Calculated properties

At the rev-vdW-DF2//r2SCAN+rVV10 level, tris(methylcyclopentadienyl)yttrium adsorbed on a full inhibitor layer of butanethiol (bound by BuSH → C4H9S* + ½ H2; 5.6 per nm²), less one molecule per cell, on pristine (100) surface of TiN (1.78 nm² cell) (remark: not checked against measurements; its electronic state is in doubt; the reference layer relaxed to a lower form) shows an energy of molecular adsorption, with negative values meaning bound of -0.57 eV.

At the ωB97M-V//r2SCAN+rVV10 level, tetrakis(dimethylamido)hafnium adsorbed on a full inhibitor layer of butanethiol (bound by BuSH + NH2* → C4H9S* + NH3; 3.4 per nm²) on Si(100)-(2×1), with one NH2 and one H on each dimer, and every NH2 on the same side of the row (1.18 nm² cell) (remark: not checked against measurements) shows an energy of molecular adsorption, with negative values meaning bound of -0.75 eV.

At the optB88-vdW//r2SCAN+rVV10 level, bis(ethylbenzene)molybdenum adsorbed on bare amorphous HfO2 surface (1.19 nm² cell) (remark: not checked against measurements; crowded by its periodic images; one patch of a glass that a learned potential made) shows an energy of molecular adsorption, with negative values meaning bound of -1.62 eV.

At the r2SCAN+rVV10 level, MoO2Cl2 adsorbed on a full inhibitor layer of octylphosphonic acid (bound by OctPO3H2 + NH2* → PC8H18O3* + NH3; 4.3 per nm²), less one molecule per cell, on amorphous Si3N4 surface with 4.3 NH2 nm⁻² and 4.3 NH nm⁻² (1.16 nm² cell) (remark: not checked against measurements; one patch of a glass that a learned potential made; the reference layer relaxed to a lower form; the slab has a lower form) shows an energy of molecular adsorption, with negative values meaning bound of -0.55 eV.

At the rev-vdW-DF2//r2SCAN+rVV10 level, (cyclopentadienyl)tris(dimethylamido)hafnium adsorbed on a full inhibitor layer of butyl(dimethylamino)dimethylsilane (bound by SiMe2(nBu)(NMe2) → SiC8H20N* + ½ H2; 1.9 per nm²), less one molecule per cell, on clean (0001) facet of Ru (1.57 nm² cell) (remark: not checked against measurements) shows an energy of molecular adsorption, with negative values meaning bound of -1.61 eV.

At the HSE06-D3(BJ)//r2SCAN+rVV10 level, (1,3-cyclohexadiene)(p-cymene)ruthenium adsorbed on amorphous Ta2O5 surface with an OH density of 4.7 nm⁻² (1.27 nm² cell) (remark: not checked against measurements; one patch of a glass that a learned potential made; the slab has a lower form) shows an energy of molecular adsorption, with negative values meaning bound of -1.72 eV.

According to rev-vdW-DF2//r2SCAN+rVV10, TiBr4 adsorbed on a full inhibitor layer of butanethiol (bound by BuSH → C4H9S* + ½ H2; 6.1 per nm²) on clean (111) facet of Cu (1.48 nm² cell) (remark: not checked against measurements) has an energy of molecular adsorption, with negative values meaning bound of -0.51 eV.

At the optB88-vdW//r2SCAN+rVV10 level, SiCl4 adsorbed on hydrogen-passivated Si0.5Ge0.5(100)-(2×1) surface with a single H on every dimer atom (1.22 nm² cell) (remark: not checked against measurements; one random arrangement of the alloy) shows an energy of molecular adsorption, with negative values meaning bound of -0.43 eV.